DFT results

EAM (force field) run on Zr2Ti3 [R-3m] finished: lowest optical phonon frequency at Γ (imaginary shown as negative) = 133.4 1/cm